Crystal, Symmetry, System, Theory, Remark, Result
gaseous IrHF, -, name: fluorohydridoiridium, ωB97M-V without VV10//ωB97X-D3(BJ), not checked against measurements; a ground state's spin is unsure, mean static electronic polarisability 5.71 Å3
amorphous SiO2 with 4.1 OH per nm², -, "reaction O-H* + Hf(OiPr)4 → O-Hf(OiPr)3* + iPrOH (Hf(OiPr)4 = tetraisopropoxohafnium), 1.45 nm² cell, gas at 10 Pa", transition-state theory on ωB97M-V//r2SCAN+rVV10, r2SCAN+rVV10 missed its lab check on sticking probabilities; a lower path may exist; one patch of a glass that a learned potential made; the slab has a lower form, "common logarithm of the net per-site reaction rate in s⁻¹ at 150 °C, competition from other reactions ignored 4.1; common logarithm of the net per-site reaction rate in s⁻¹ at 250 °C, competition from other reactions ignored 4.1; common logarithm of the net per-site reaction rate in s⁻¹ at 350 °C, competition from other reactions ignored 4.0; common logarithm of the net per-site reaction rate in s⁻¹ at 450 °C, competition from other reactions ignored 3.5"
parallel bilayer of MgCl2 on H-MoTe2 in AbA BcA stacking, -, "sites lettered from the bottom, anions in capitals, strained to a common lattice", HSE06 on r2SCAN+rVV10 geometries, not checked against measurements, absolute K-point VBM position (referenced to the vacuum above) -5.099 eV; layer 1 contribution to the VBM (layers counted from the bottom) 100 %; layer 2 contribution to the VBM (layers counted from the bottom) 0.00 %; CBM energy at the K point referenced to the top-surface vacuum level -3.649 eV; layer 1 character of the conduction-band minimum (bottom layer = 1) 100 %; layer 2 character of the conduction-band minimum (bottom layer = 1) 0.00 %
"hexafluorobutadiene adsorbed on AlN(0001), with NH2 on three in four of the top Al atoms and NH3 on the rest", -, "coverage 1.00 per nm², intact", RPBE-D3//r2SCAN+rVV10, "not checked against measurements; the slab has an unscreened polarization field; at best metastable, as a reacted form is lower in r2SCAN+rVV10", "electronic adsorption energy ΔE_ads, exothermic negative -0.34 eV"
gas-phase reaction ReO3F → ReO3 + F, -, -, ωB97M-V//PBE0-D3(BJ), -, bond dissociation energy at 298 K (as an enthalpy) 512.4 kJ mol⁻¹; Gibbs free energy change of the reaction at 298 K and 1 bar 468 kJ mol⁻¹; Gibbs free energy change of the reaction at 500 K and 1 bar 438 kJ mol⁻¹; Gibbs free energy change of the reaction at 700 K and 1 bar 409 kJ mol⁻¹
an SnS-type monolayer of SnSe, -, "at -1% biaxial strain, uniform polarization reversal at fixed lattice, s is the path length over all atoms", r2SCAN+rVV10, not checked against measurements, polar cation displacement in the armchair direction at s = 0.09 Å 0.27 Å; polar cation displacement in the armchair direction at s = 0.17 Å 0.21 Å; polar cation displacement in the armchair direction at s = 0.27 Å 0.12 Å; polar cation displacement in the armchair direction at s = 0.37 Å 0.05 Å; polar cation displacement in the armchair direction at s = 0.45 Å 0.00 Å
gas-phase reaction CH3N(CH3)CH2CHNCH3 → HN(CH3)2 + CH2CHNCH2, -, -, transition-state theory on CCSD(T)//PBE0-D3(BJ) with Lindemann falloff, the same calculation in ωB97M-V missed its lab check on main-group rates, log10 k (s⁻¹) at 300 °C in 100 Pa N2 -15.7
SiC, P63mc, "Pb on Si's site at the stacking fault (4,1) on (0001), 4H polytype, Zhdanov numbers counted towards the Si face, charge 0", r2SCAN (VASP), -, relaxation volume at a bulk-like site far from the fault plane 12.5 Å3
otherwise H-covered Si(111), -, "reaction CH3* + H* → CH4(g) (recombinative desorption) at two neighbouring top atoms (Si-CH3 and Si-H), 1.15 nm² cell", HSE06-D3(BJ)//r2SCAN+rVV10, "not checked against measurements; a state with two lone dangling bonds may have a lower, spin-polarized form", "reaction energy to the separated products 2.13 eV; reaction energy (to the adsorbed products, before desorption) 1.99 eV; volatile by-product desorption energy 0.13 eV"
molecular H2 interstitial defect in a-InGaZnO4 cooled at a rate of 270 K ps⁻¹, -, mean over sites beside voids, r2SCAN + transition-state theory, a learned potential made the glass; not checked against measurements, "log10 of the lowest-barrier hop rate per second, H2 → H on metal + hydroxyl, charge 0, 100 °C 6.6; log10 of the lowest-barrier hop rate per second, H2 → H on metal + hydroxyl, charge 0, 250 °C 8.1; log10 of the lowest-barrier hop rate per second, H2 → H on metal + hydroxyl, charge 0, 400 °C 8.9"
Cl_O defect in a-In-Ga-Zn-O with a cation ratio of In:Ga:Zn = 2:1:1, -, -, DFT (r2SCAN), "a learned potential made the glass; not checked against measurements; some of its traps are shallow in r2SCAN, and may ionise in a larger cell", standard deviation of the (+1/-1) charge transition level over sites 0.34 eV
amorphous hydrogenated silicon-rich nitride (SiN:H) with 13 atomic percent hydrogen (simulation cell Si52N56H16), -, "reaction Si-H + HF → Si-F + H2 of one molecule with one Si-H bond, at one 1.48 Å bond picked as typical, with the attacked Si bonded to 1 H and 3 N, and the leaving H to 1 Si, at the transition state", r2SCAN+rVV10, the glass is a bond-switching model, imaginary-mode wavenumber with the rest of the host held rigid 719 cm^-1; leaving-group distance d(Si–H_lg) at the attacked Si 1.67 Å; Si···F separation of the attacked centre and the guest molecule's F 2.11 Å; F(molecule)–H(transferred) distance 1.14 Å; leaving-H to transferred-H distance 1.01 Å
aqueous equilibrium [TeCl3(OH)(H2O)] + Cl⁻ + H⁺ ⇌ [TeCl4(H2O)2], -, -, r2SCAN-D4/SMD//B3LYP-D4 with no outer waters and a literature proton hydration energy, "not checked against measurements, and ωB97M-V/SMD's mean absolute error on binding constants is 8.1 log units", log10 equilibrium constant (25 °C) 0.9
"freestanding Hf0.5Zr0.5O2 membrane with (101) faces and 2 cation layers, derived from the tetragonal P42/nmc polymorph", -, "indexed on a 3.6 × 3.6 × 5.2 Å cell, Hf and Zr in alternate planes, with 4 H2O taken up on each face per 45 Å² cell", r2SCAN on r2SCAN+rVV10 geometries, the same calculation in r2SCAN+rVV10 missed its lab check, "surface energy σ (mean of both faces, relative to the crystal and free H2O at 0 K) -0.35 J/m²; [E(slab + n H2O) − E(bare slab) − n E(H2O)]/n -1.103 eV"
a-In–Ga–Zn–O with cation ratio In:Ga:Zn = 2:1:3, -, "Zn atom (bonded to 5 O; 3.68 Å from the defect) at an O vacancy (charge +2; the missing O was bonded to 1 In, 1 Ga and 2 Zn; nearest metals Zn at 2.1 Å, Zn at 2.2 Å, In at 2.4 Å, Ga at 2.5 Å and In at 3.0 Å)", LAK on r2SCAN geometries, such values missed their lab check; a learned potential made the glass, QCC C_Q for Zn-67 14.6 MHz
"hydroxylated monoclinic ZrO2(-111), with 4.5 bridging OH per nm²", -, "Hf(NO3)4 adsorbed, 1.33 nm² cell", transition-state theory on r2SCAN+rVV10, not checked against measurements; includes a rearrangement of the surface; the adsorbed molecule has a nearly broken bond, molecular desorption activation energy from the local Arrhenius slope at 250 °C 3.63 eV; log10 of the attempt frequency for molecular desorption in s⁻¹ at 250 °C 19.9; log10 of the molecular desorption rate constant in s⁻¹ at 150 °C -23.4; log10 of the molecular desorption rate constant in s⁻¹ at 250 °C -15.1; log10 of the molecular desorption rate constant in s⁻¹ at 350 °C -9.5; log10 of the molecular desorption rate constant in s⁻¹ at 450 °C -5.5